[DFT (PBEsol)] Ga2AlAs3 (P3m1): calculated band gap = 0.70 eV